First-principles data

[rSCAN] hexagonal HfNbN₂ (space group P-6m2, no. 187): near-Fermi-level density of states (DOS, window half-width ≈ 0.4 eV) = 0.342 states/eV per atom
[AM05] Pt8GeSi3 (space group C2/m): near-Fermi-level density of states (DOS, window half-width ≈ 0.4 eV) = 0.265 states/eV per atom
[PBEsol] tetragonal LaRu₂P₂ (space group I4/mmm, no. 139), substitutional Te impurity at the P site, 1 out of 10: near-Fermi-level density of states (DOS, window half-width ≈ 0.4 eV) = 0.500 states/eV per atom
[rev-vdW-DF2] hexagonal MoAl₅ (space group P6₃22, no. 182), neutral Mo-site vacancy, supercell of 48 atoms: near-Fermi-level density of states (DOS, window half-width ≈ 0.4 eV) = 0.242 states/eV per atom
[AM05] trigonal WMo₂ (space group P-3m1, no. 164), substitutional Zr impurity at the W site, 1 out of 9: near-Fermi-level density of states (DOS, window half-width ≈ 0.4 eV) = 0.583 states/eV per atom
[r2SCAN] CrMo3C2N2 (space group P-3m1) (remark: doubtful): near-Fermi-level density of states (DOS, window half-width ≈ 0.4 eV) = 0.380 states/eV per atom
[GFN1-xTB (tight binding)] Ge7C (space group P-3m1), B substituting for C, 25% B: near-Fermi-level density of states (DOS, window half-width ≈ 0.4 eV) = 0.185 states/eV per atom
[AM05] TaW7N8 (space group Pm), neutral N vacancy (site 8 of 8), 32-atom cell: near-Fermi-level density of states (DOS, window half-width ≈ 0.4 eV) = 0.423 states/eV per atom